Computed values

Formula & Case & Method & Remark & Adiabatic ionisation energy [eV] \\
\hline
gaseous AlH2(NMe2) & name: (dimethylamido)dihydridoaluminium & CCSD(T)//ωB97X-D3(BJ) & not checked against measurements & 8.21 \\